According to HSE06, ordered Mg0.5Cd0.5Se in I-42d (keeping the MgHgSe2 lattice) has a computed bandgap of 2.49 eV.

According to LDA, an ultrathin sheet of diantimony trisulfide has a CBM depth below vacuum of 4.42 eV.